Simulation summary

Ba2HfSe4 [I4/mmm], +1.5% equibiaxial strain in (001) by mBEEF => calculated smallest valence-to-conduction band gap at the same k-point 1.139 eV
half-Heusler titanium nickel tin by HSE06 => calculated smallest valence-to-conduction band gap at the same k-point 1.558 eV
CdInGaSe2Te2 [C2], -1.2% uniaxial strain parallel to [001] by HSE06 => calculated smallest valence-to-conduction band gap at the same k-point 1.754 eV
AgPbTeF [P4/nmm], at a pressure of 1.5 GPa by HSE06 => calculated smallest valence-to-conduction band gap at the same k-point 2.135 eV
MgHgZn2Te4 [P-4m2] by DD-r2SCANH => calculated smallest valence-to-conduction band gap at the same k-point 1.857 eV
Ba2YAsO6 [Fm-3m] by LDA => calculated smallest valence-to-conduction band gap at the same k-point 3.476 eV
MgLaAuP2 [P3m1] by PBEsol => calculated smallest valence-to-conduction band gap at the same k-point 0.994 eV
Si2CN4 [Aea2], +0.75% [001]/[100] shear strain by HSE06 => calculated smallest valence-to-conduction band gap at the same k-point 5.825 eV